Within optB88-vdW//r²SCAN+rVV10, an inhibitor layer of FC6H4NH2 (bound by FC6H4NH2 + OH* → C6H5NF* + H2O) on amorphous SiO₂ film surface with an areal OH density of 4.1/nm² (cell footprint 1.45 nm²) (remark: r2SCAN+rVV10 missed its lab check on layers' densities and losses; one patch of a glass that a learned potential made; the full layer is unfavourable at 200 °C and 100 Pa; the slab has a lower form; this layer may not form) is found to have a saturation coverage, until sites run out or further molecules gain over 0.6 eV less than the first of 3.4 molecules per nm².
Within RPBE//r²SCAN+rVV10, an inhibitor layer of aniline (bound by aniline → C6H6N* + ½ H2) on bare copper(110) (cell footprint 1.08 nm²) (remark: r2SCAN+rVV10 missed its lab check on layers' densities and losses) is found to have a saturation coverage, until sites run out or further molecules gain over 0.9 eV less than the first of 3.7 molecules per nm².
An inhibitor layer of ethanethiol (bound by EtSH → C2H5S* + ½ H2) on bare Ru(0001) (1.57 nm² cell) was studied in r²SCAN+rVV10 (remark: this method missed its lab check on layers' densities and losses), where its saturation coverage, until sites run out or further molecules gain over 1.9 eV less than the first equals 6.3 molecules per nm².
Within rev-vdW-DF2//r²SCAN+rVV10, an inhibitor layer of (diethylamino)trimethylsilane (bound by SiMe3(NEt2) → C4H10N* + SiC3H9*) on bare molybdenum(110) (cell footprint 1.54 nm²) (remark: r2SCAN+rVV10 missed its lab check on layers' densities and losses) is found to have a saturation coverage, until sites run out or further molecules gain over 0.9 eV less than the first of 1.3 molecules per nm².
Within RPBE//r²SCAN+rVV10, an inhibitor layer of butanoic acid (bound by nPrCOOH → C4H7O* + O* + ½ H2) on bare tungsten(110) (cell footprint 1.48 nm²) (remark: r2SCAN+rVV10 missed its lab check on layers' densities and losses; the first product reacted further) is found to have a saturation coverage, until sites run out or further molecules gain over 1.9 eV less than the first of 4.0 molecules per nm².
An inhibitor layer of 2,2,6,6-tetramethyl-3,5-heptanedione (enol) (bound by Hthd + OH* → C11H19O2* + H2O) on amorphous HfO₂ film surface with an areal OH density of 6.7/nm² (cell footprint 1.19 nm²) was studied in HSE06-D3(BJ)//r²SCAN+rVV10 (remark: r2SCAN+rVV10 missed its lab check on layers' densities and losses; one patch of a glass that a learned potential made), where its saturation coverage, until sites run out or further molecules gain over 1.1 eV less than the first equals 1.7 molecules per nm².
Within r²SCAN+rVV10, an inhibitor layer of octylphosphonic acid (bound by OctPO3H2 → OctPO3H2*) on amorphous Al₂O₃ film surface with an areal OH density of 7.2/nm² (cell footprint 1.11 nm²) (remark: this method missed its lab check on layers' densities and losses; one patch of a glass that a learned potential made; some protons have moved; the slab has a lower form) is found to have a saturation coverage, until sites run out or further molecules gain over 0.8 eV less than the first of 4.5 molecules per nm².